Simulation summary

[RPBE] Bi2 In2 Sn5 (40-1) (C2/m, monoclinic) (remark: perhaps lowered by a distortion): E_surf = 0.16 J/m^2
[r2SCAN] Ag16InGa15Se24S8 (P1), (110) surface: E_surf = 0.40 J/m^2
[r2SCAN, Reuss's bound at 300 K] L12 Ni3Cu: r2SCAN-calculated K_Reuss at 300 K = 193.9 GPa
[HSE06] Ag1 Ba1 F1 Te1 (P4/nmm, tetragonal): N_v*K* for holes (HSE06) = 2.5, hole mass m_h along the lowest-mass direction with the HSE06 hybrid functional = 0.39 m_e, min[E_VB1(k) − E_VB2(k)] for the top two valence bands near the VBM (HSE06) = 0.35 eV, assured hole Fermi surface complexity factor (HSE06) = 2.5, assured HSE06 hole DOS effective mass = 1.05 m_e
[r2SCAN+rVV10] Ag2 Ga1 In1 O4 (P2/m, monoclinic): bulk modulus = 146 GPa
[r2SCAN] Al1 Mn1 Pt1 (P63/mmc, hexagonal): G = 56 GPa, Young's modulus of elasticity = 150 GPa
[RPBE] Cu2 Ge2 La1 (112) (I4/mmm, tetragonal): RPBE molecular adsorption energy of N2 = -0.14 eV
[r2SCAN+rVV10] Hf1 O6 Si2 (C2/c, monoclinic): volume = 12.5 Å^3/atom
[r2SCAN+rVV10] N2S3O5 (P21/c), (111) surface: E_surf = 0.17 J/m^2
[HSE06] Ge1 Se4 Zn2 (I-4, tetragonal): calculated E_g^dir = 2.04 eV, calculated energy gap including spin-orbit interaction = 1.90 eV, ρ_calc = 5.09 g/cm³, energy relative to competing phases = 28 meV/atom
[r2SCAN] V3Cr3Ge2 (R32): formation energy = -0.21 eV atom⁻¹
[r2SCAN] Ba1 Mo1 O6 Si1 (110) (Fddd, orthorhombic) (remark: may be polar): E_surf = 0.65 J/m^2